Calculated properties

1. AuHf4GeN2 (P-6m2, hexagonal): PBEsol (remark: without LO-TO splitting) highest Γ-point phonon frequency 531 1/cm